First-principles data

At the LDA level, MgZnI4 in P2/m (remark: doubtful: it includes the strain energy of another functional's geometry) shows an energy relative to the composition-weighted average of MgI2 and ZnI2 in their P-3m1 forms of 6.468 meV per atom.